Formula & Space group & Functional & Debye temperature Θ$_{D}$ from the average sound velocity [K] \\
\hline
Hf$_{3}$Al$_{5}$B & R32, no. 155 & PET-OMat-S (machine-learned potential) & 359.5 \\
Ca3SbIBr2 & P4/mmm & GGA-PBEsol & 235.0 \\
Li$_{2}$HgGeTe$_{4}$ & I$\bar{4}$2m, no. 121 & GGA-PBEsol & 138.1 \\
HgGeO3 & R-3c & MACE-MPA-0 (machine-learned potential) & 423.9 \\
SrPtWO$_{6}$ & P312, no. 149 & GGA-PBEsol & 316.4 \\
Y$_{3}$SbTe$_{2}$ & Immm, no. 71 & GGA-PBEsol & 249.9 \\
RbPbIrH$_{6}$ & P3m1, no. 156 & GGA-PBEsol & 170.4 \\
NaGaIn$_{2}$Cl$_{6}$ & R$\bar{3}$, no. 148 & HSE06 & 148.7 \\
GaAl$_{3}$Sb$_{3}$As & Pm, no. 6 & PET-OMAD-S (machine-learned potential) & 282.1 \\
PdAuAgCu & P4mm, no. 99 & HSE06 & 226.4 \\
Hf$_{2}$WAu & P4/mmm, no. 123 & HSE06 & 229.7 \\
Al$_{3}$P$_{2}$N & I$\bar{4}$m2, no. 119 & LDA & 614.6 \\